Calculated properties

Crystal & Symmetry & Functional & Result \\
\hline
Sc₅Sb & Cmmm, orthorhombic & r2SCAN meta-GGA & Sc 3d orbital occupancy per atom 1.9; mean energy of the filled scandium 3d states measured from the Fermi level -1.13 eV; Sb 5s orbital occupancy per atom 1.6; mean energy of the filled antimony 5s states measured from the Fermi level -10.25 eV; Sb 5p orbital occupancy per atom 4.0; mean energy of the filled antimony 5p states measured from the Fermi level -3.62 eV \\
Hf₂BSb & P6₃/mmc, hexagonal & r2SCAN meta-GGA & Sb 5p orbital occupancy per atom 3.5; mean energy of the filled antimony 5p states measured from the Fermi level -3.26 eV \\
Sc₃IrGa₅ & Amm2, orthorhombic & r2SCAN meta-GGA & Ga 4p orbital occupancy per atom 2.4; mean energy of the filled gallium 4p states measured from the Fermi level -3.28 eV \\
Ni4CuAl5 & P4/mmm & r2SCAN meta-GGA & Ni 3d orbital occupancy per atom 9.0; mean energy of the filled nickel 3d states measured from the Fermi level -2.43 eV; Cu 3d orbital occupancy per atom 9.7; mean energy of the filled copper 3d states measured from the Fermi level -4.24 eV; Al 3p orbital occupancy per atom 2.4; mean energy of the filled aluminum 3p states measured from the Fermi level -4.61 eV \\
Mg₂Pd₃Al & P-3m1, trigonal & r2SCAN meta-GGA & Pd 4d orbital occupancy per atom 9.5; mean energy of the filled palladium 4d states measured from the Fermi level -3.52 eV; Al 3p orbital occupancy per atom 2.6; mean energy of the filled aluminum 3p states measured from the Fermi level -3.45 eV \\
LiPtF₅ & C2/c, monoclinic & r2SCAN meta-GGA & Pt 5d orbital occupancy per atom 7.3; barycentre of the filled part of the Pt 5d band referenced to the valence band edge E_v -3.56 eV; F 2p orbital occupancy per atom 5.6; barycentre of the filled part of the F 2p band referenced to the valence band edge E_v -3.60 eV \\
Ca₄Ag₃In & R-3m, rhombohedral & r2SCAN meta-GGA & Ag 4d orbital occupancy per atom 9.9; mean energy of the filled silver 4d states measured from the Fermi level -4.84 eV; In 5s orbital occupancy per atom 1.6; mean energy of the filled indium 5s states measured from the Fermi level -5.15 eV; In 5p orbital occupancy per atom 3.6; mean energy of the filled indium 5p states measured from the Fermi level -1.10 eV \\
LaNiPtGa₂ & P4/nmm, tetragonal & r2SCAN meta-GGA & Pt 5d orbital occupancy per atom 8.9; mean energy of the filled platinum 5d states measured from the Fermi level -3.66 eV; Ga 4s orbital occupancy per atom 1.2; mean energy of the filled gallium 4s states measured from the Fermi level -6.60 eV; Ga 4p orbital occupancy per atom 2.2; mean energy of the filled gallium 4p states measured from the Fermi level -3.01 eV \\
Sc7Ga3N2 & Cmmm & r2SCAN meta-GGA & N 2p orbital occupancy per atom 4.2; mean energy of the filled nitrogen 2p states measured from the Fermi level -4.54 eV \\
perovskite LiNiH₃ & - & r2SCAN meta-GGA & Ni 3d orbital occupancy per atom 8.9; mean energy of the filled nickel 3d states measured from the Fermi level -2.60 eV; H 1s orbital occupancy per atom 1.3; mean energy of the filled hydrogen 1s states measured from the Fermi level -6.02 eV \\
SrMgNi(PO₄)₂ & P-1, triclinic & r²SCAN+U & Ni 3d orbital occupancy per atom 8.2; barycentre of the filled part of the Ni 3d band referenced to the valence band edge E_v -2.35 eV; P 3p orbital occupancy per atom 1.0; barycentre of the filled part of the P 3p band referenced to the valence band edge E_v -5.26 eV; O 2p orbital occupancy per atom 5.1; barycentre of the filled part of the O 2p band referenced to the valence band edge E_v -3.01 eV \\
Ni₅Ir₂GaSi₂ & P4/mbm, tetragonal & r2SCAN meta-GGA & Ni 3d orbital occupancy per atom 8.9; mean energy of the filled nickel 3d states measured from the Fermi level -2.09 eV; Ir 5d orbital occupancy per atom 8.1; mean energy of the filled iridium 5d states measured from the Fermi level -3.21 eV; Ga 4s orbital occupancy per atom 1.3; mean energy of the filled gallium 4s states measured from the Fermi level -7.29 eV \\
Ba₃PtSb₂ & Pnma, orthorhombic & r²SCAN+rVV10 & Ba 5p orbital occupancy per atom 6.0; barycentre of the filled part of the Ba 5p band referenced to the valence band edge E_v -13.82 eV; Pt 5d orbital occupancy per atom 9.4; barycentre of the filled part of the Pt 5d band referenced to the valence band edge E_v -2.64 eV; Sb 5s orbital occupancy per atom 1.8; barycentre of the filled part of the Sb 5s band referenced to the valence band edge E_v -8.78 eV \\
Sc3Zr4Al & Immm & r2SCAN meta-GGA & Sc 3d orbital occupancy per atom 1.8; mean energy of the filled scandium 3d states measured from the Fermi level -1.14 eV; Zr 4d orbital occupancy per atom 3.2; mean energy of the filled zirconium 4d states measured from the Fermi level -1.30 eV; Al 3p orbital occupancy per atom 2.5; mean energy of the filled aluminum 3p states measured from the Fermi level -2.26 eV \\
MgRuF₆ & P-31c, trigonal & r2SCAN meta-GGA & Ru 4d orbital occupancy per atom 5.5; barycentre of the filled part of the Ru 4d band referenced to the valence band edge E_v -4.06 eV; F 2p orbital occupancy per atom 5.6; barycentre of the filled part of the F 2p band referenced to the valence band edge E_v -4.89 eV \\
K₃CeU₂Te₆ & C2/m, monoclinic & r²SCAN+rVV10 & U 5f orbital occupancy per atom 3.2; barycentre of the filled part of the U 5f band referenced to the valence band edge E_v -0.27 eV; Te 5s orbital occupancy per atom 1.7; barycentre of the filled part of the Te 5s band referenced to the valence band edge E_v -11.05 eV; Te 5p orbital occupancy per atom 4.7; barycentre of the filled part of the Te 5p band referenced to the valence band edge E_v -2.66 eV \\
C15 Laves phase CeIr₂ & - & r2SCAN meta-GGA & Ce 5d orbital occupancy per atom 2.4; mean energy of the filled cerium 5d states measured from the Fermi level -3.12 eV; Ce 4f orbital occupancy per atom 1.1; mean energy of the filled cerium 4f states measured from the Fermi level -0.95 eV; Ir 5d orbital occupancy per atom 7.9; mean energy of the filled iridium 5d states measured from the Fermi level -3.07 eV \\
C27H24FeN2 & P1 & r²SCAN+rVV10 & C 2p orbital occupancy per atom 2.8; barycentre of the filled part of the C 2p band referenced to the valence band edge E_v -5.53 eV \\
C₁₃H₁₆N₂O₄ & P-1, triclinic & r²SCAN+rVV10 & C 2p orbital occupancy per atom 2.7; barycentre of the filled part of the C 2p band referenced to the valence band edge E_v -5.01 eV; H 1s orbital occupancy per atom 0.6; barycentre of the filled part of the H 1s band referenced to the valence band edge E_v -5.80 eV; O 2p orbital occupancy per atom 4.8; barycentre of the filled part of the O 2p band referenced to the valence band edge E_v -4.08 eV \\
C8H8Br2 & P21/c & r²SCAN+rVV10 & C 2p orbital occupancy per atom 3.1; H 1s orbital occupancy per atom 0.7; barycentre of the filled part of the H 1s band referenced to the valence band edge E_v -5.35 eV; Br 4p orbital occupancy per atom 5.2; barycentre of the filled part of the Br 4p band referenced to the valence band edge E_v -1.65 eV \\
AuZnGa₂ & P2₁/m, monoclinic & r2SCAN meta-GGA & Au 5d orbital occupancy per atom 9.5; mean energy of the filled gold 5d states measured from the Fermi level -5.79 eV; Zn 3d orbital occupancy per atom 10; mean energy of the filled zinc 3d states measured from the Fermi level -7.66 eV; Ga 4s orbital occupancy per atom 1.3; mean energy of the filled gallium 4s states measured from the Fermi level -6.56 eV \\
Mn2AsP & P-6m2 & r2SCAN meta-GGA & Mn 3d orbital occupancy per atom 5.6; mean energy of the filled manganese 3d states measured from the Fermi level -3.34 eV; As 4s orbital occupancy per atom 1.7; mean energy of the filled arsenic 4s states measured from the Fermi level -11.77 eV; As 4p orbital occupancy per atom 3.9; mean energy of the filled arsenic 4p states measured from the Fermi level -3.99 eV \\
Co₁₀AlB₃ & Fm-3m, cubic & r2SCAN meta-GGA & Co 3d orbital occupancy per atom 7.8; mean energy of the filled cobalt 3d states measured from the Fermi level -2.62 eV; Al 3p orbital occupancy per atom 2.6; mean energy of the filled aluminum 3p states measured from the Fermi level -4.03 eV; B 2p orbital occupancy per atom 2.9; mean energy of the filled boron 2p states measured from the Fermi level -4.66 eV \\
Ca₂NiSi & R3m, rhombohedral & r²SCAN+rVV10 & Ni 3d orbital occupancy per atom 9.0; mean energy of the filled nickel 3d states measured from the Fermi level -1.97 eV; Si 3p orbital occupancy per atom 3.8; mean energy of the filled silicon 3p states measured from the Fermi level -2.56 eV \\
Ba₂MgPd₃Sb₄ & P-4m2, tetragonal & r²SCAN+rVV10 & Sb 5p orbital occupancy per atom 4.0; mean energy of the filled antimony 5p states measured from the Fermi level -2.89 eV \\
RbMnTc2O8 & P-3 & r2SCAN meta-GGA & O 2p orbital occupancy per atom 4.8; mean energy of the filled oxygen 2p states measured from the Fermi level -5.36 eV \\
Ca₂CuZn₃Ga₄ & P-4m2, tetragonal & r2SCAN meta-GGA & Cu 3d orbital occupancy per atom 9.7; mean energy of the filled copper 3d states measured from the Fermi level -3.13 eV; Zn 3d orbital occupancy per atom 9.9; mean energy of the filled zinc 3d states measured from the Fermi level -7.59 eV; Ga 4s orbital occupancy per atom 1.5; mean energy of the filled gallium 4s states measured from the Fermi level -6.35 eV \\
Cs₄Bi₂S₅ & Cm, monoclinic & r²SCAN+rVV10 & Cs 5p orbital occupancy per atom 6.0; barycentre of the filled part of the Cs 5p band referenced to the valence band edge E_v -7.74 eV; Bi 6s orbital occupancy per atom 1.8; barycentre of the filled part of the Bi 6s band referenced to the valence band edge E_v -10.16 eV; Bi 6p orbital occupancy per atom 2.5; S 3p orbital occupancy per atom 4.9 \\
La₂MgAg₄Zn₃ & P-4m2, tetragonal & r2SCAN meta-GGA & Zn 3d orbital occupancy per atom 10; mean energy of the filled zinc 3d states measured from the Fermi level -7.42 eV \\
NbMo₃Fe₈ & P3m1, trigonal & r2SCAN meta-GGA & Nb 4d orbital occupancy per atom 4.3; mean energy of the filled niobium 4d states measured from the Fermi level -2.36 eV; Mo 4d orbital occupancy per atom 5.4; mean energy of the filled molybdenum 4d states measured from the Fermi level -2.27 eV; Fe 3d orbital occupancy per atom 6.7; mean energy of the filled iron 3d states measured from the Fermi level -2.72 eV \\
Zr3TiIn2 & Cmmm & r2SCAN meta-GGA & In 5p orbital occupancy per atom 2.4; mean energy of the filled indium 5p states measured from the Fermi level -2.50 eV \\
C3H7N3O3S & P21/c & r²SCAN+rVV10 & N 2p orbital occupancy per atom 3.5; barycentre of the filled part of the N 2p band referenced to the valence band edge E_v -5.33 eV; S 3p orbital occupancy per atom 1.3; barycentre of the filled part of the S 3p band referenced to the valence band edge E_v -5.47 eV \\